{"formula": "NiZnAs", "sg": "F-43m", "xc": "DFT-r2SCAN", "bulk elastic modulus [GPa]": 116}